First-principles data

Within LDA, C2N2Se3 in Pnma (remark: doubtful: it includes the strain energy of another functional's geometry) is found to have a formation energy from the elements of 0.53 eV per atom.

Within r2SCAN+SOC, Sc3HfBe8 in Fmmm is found to have a formation energy from the elements of -0.09 eV per atom.

Within HSE06, Al2Ga4AsSb5 in C2 is found to have a formation energy from the elements of -0.29 eV per atom.

Hg2RaP2 in P-3m1 was studied in r2SCAN+rVV10 (remark: doubtful: it includes the strain energy of another functional's geometry), where its formation energy from the elements equals -0.41 eV per atom.

Ta2Co4Si3Ge in Amm2 was studied in r2SCAN+rVV10, where its formation energy from the elements equals -0.33 eV per atom.

Within HSE06, ZnCd2PbSe4 in P1 (ordered P1 structure with 54% unlike-atom pairs) is found to have a formation energy from the elements of -0.66 eV per atom.

Within PBEsol, Al5NAs2Sb2 in R3m is found to have a formation energy from the elements of -0.16 eV per atom.

Zn3MgS2Se2 in R3m was studied in SCAN+rVV10 (remark: doubtful: the cell isn't fully relaxed), where its formation energy from the elements equals -1.03 eV per atom.

B2PSb in Pmc21 was studied in r2SCAN, where its formation energy from the elements equals 0.02 eV per atom.

W6VTa in Cmmm was studied in PET-OMat-S (machine-learned potential), where its formation energy from the elements equals -0.07 eV per atom.

Within r2SCAN, GaZn3Au4Ca2 in P-4m2 is found to have a formation energy from the elements of -0.54 eV per atom.

Within OFR2, PbSiC2 in R3m (remark: doubtful: it includes the strain energy of another functional's geometry) is found to have a formation energy from the elements of 0.88 eV per atom.